[DD-RSH-CAM] TaRuSb (F-43m), interstitial hydrogen atom: E(+/0) - E_VBM = 1.11 eV, E_CBM - E(+/0) = 0.00 eV
[r²SCAN with HSE06 band edges] Mg2AsN3 (Cmc2_1), magnesium antisite on the arsenic site: no. of unpaired electrons for defect charge -2 = 1, no. of unpaired electrons for defect charge -3 = 0.00
[r²SCAN+rVV10] ThSe2Br2 (C2/m): formation enthalpy = -1.6 eV/atom
[DFT-HSE06] SrCaSe2 (R-3m), (10-17) surface, ending in half a plane of Sr over Se, from the bulk band edges: ionization energy = 4.7 eV
[DFT-r2SCAN] (ScxIn1−x)2Si2O7 (x = 0.75) (C2/m), random solid solution: formation enthalpy = -3.2 eV/atom
[DFT-r2SCAN] Zn2SnGeAs4 (I-4), (110) facet, ZnSnAs2 termination above As, from the bulk band edges: EA = 4.5 eV
[DFT-r2SCAN] V6Ni16Si7 (Fm-3m), (110) surface, ending in 2 Ni over 2 V, 2 Ni and 4 Si: vacuum work function = 4.6 eV
[DFT-HSE06] Pb2ZrTiO6 (R3m), titanium-site molybdenum: zero-phonon line for hole capture in charge state +1 = 2.16 eV, lattice relaxation energy for hole capture by the +1 charge state = 1.00 eV, average vibrational quantum for hole capture by a center of charge +1 = 79 meV, classical energy barrier for hole capture by multiphonon emission at charge +1 = 0.34 eV, luminescence band maximum for radiative capture of a hole by the defect with charge +1 = 1.16 eV, emission linewidth at 300 K for hole capture by the +1 charge state = 0.69 eV
[DFT-r2SCAN] La2(SO4)3 (C2/c), (100) surface, ending in half a plane of O over S, from the bulk band edges: EA = 4.2 eV
[r²SCAN+rVV10] Ta3Te2 (I4/mmm): Fermi-level density of states g(E_F) in the presence of SOC = 0.48 per eV per atom
[r²SCAN+rVV10 with HSE06 band edges] Cs2Ni3S4 (P6_3/mmc), cesium-site vacancy: E(+/0) - E_VBM = 0.65 eV, E_CBM - E(+/0) = 1.73 eV, E(0/−) - E_VBM = 0.89 eV, E_CBM - E(0/−) = 1.49 eV
[DFT-r2SCAN] Ga2GeSe (I-42d), (110) facet, Ga termination above GeSe: shift of the outer Ga atoms toward the vacuum, relative to the slab midplane = -0.51 angstrom